crystal	system	method	remark	ZPE correction to the adsorption energy before reaction [eV]	ΔE_ZPE for the reaction, from isolated reactants to isolated products [eV]
GaN(0001) with three F for every four top Ga atoms	ligand transfer F* + TiCl4 → Cl* + TiFCl3, which hands Cl to a top Ga atom (originally bonded to 3 N and 3 F), periodic surface cell, 1.40 nm² in area	r2SCAN+rVV10	other bonds change too; the polar slab has an unscreened field	0.02	0.02